Computed values

formula  case  method  remark  Bader charge on the attacked Na atom [e]  Bader charge of the leaving oxygen [e]  atoms-in-molecules (AIM) net charge of the molecule's oxygen [e]  net atomic charge of the transferred H from Bader analysis [e]
amorphous Na$_2$Si$_2$O$_5$ network  reaction Na-O + H2O → Na-OH + H-O of one molecule with one Na-O bond, at one 2.48 Å bond picked for a low transition state, with the attacked Na bonded to 4 O, and the leaving O to 1 Si and 3 Na at angles of 96°, 120° and 121° to the bond, with the molecule beside it, before it reacts  r2SCAN+rVV10  a learned potential made the glass; other bonds change too  0.89  -1.60  -1.38  0.66